| formula | theory | E − E_fcc [meV/atom] |
|---|---|---|
| hcp gold | RPA@r2SCAN | 6.80 |